Calculated properties

[r²SCAN] crystal of ZnO with lithium doping of 10^17 per cm³, thermally annealed at 950 °C following 1300 °C growth at anion share 0.95 under hydrogen at 10^0 bar (remark: hydrogen from H2 or its compound with the anion, whichever gives it the lower chemical potential): Fermi energy at 300 K = 0.205 eV, log10 of the solid solubility limit in atoms/cm³ = 21.27, supersaturation Δμ = -1.94 eV